Computed values

compound  space group  theory  result
NaMnMoO$_{4}$F  #15  HSE06  theoretical direct gap E$_{g}$^dir 3.31 eV; theoretical band gap in the presence of spin-orbit coupling 3.24 eV
K4CaCr3F12  R-3  r2SCAN+rVV10  volume 14.8 Å3/atom